formula; space group; theory; remark; result
CsCaSbCl6; P312; DFT (PBEsol); without LO-TO splitting; top optical phonon 258 cm-1
tetragonal ordered NaZn0.5Cd0.5As; #115; M11-L; -; hole mass (harmonic mean over directions) 0.287 m_e
Mn3FeNi4; P4/mmm; PET-OMat-S (machine-learned potential); -; "shear modulus (Hill average) 55.54 GPa; Young's modulus (Hill average) 147.8 GPa; elastic constant C11 213.1 GPa; elastic constant C12 68.98 GPa; elastic constant C13 148.4 GPa; elastic constant C33 199.0 GPa"
MnPd4CuGa2; P4/mmm; r2SCAN meta-GGA; -; "density of states within about 0.4 eV of the Fermi level 0.351 states/eV per atom; largest spin moment on one atom 3.953 μB"